First-principles data

Crystal  Space group  System  Functional  Largest lasting moment of a d shell in the paramagnet [μB]  Largest instantaneous moment of a d shell [μB]  Mass enhancement of the quasiparticles
tetragonal In1 Ti1  P4/mmm  -  PBEsol+DMFT  0.400  1.690  1.430
orthorhombic CoGe (cobalt monogermanide)  Pnma  fixed CoSi cell  PBEsol+DMFT  0.190  1.338  1.443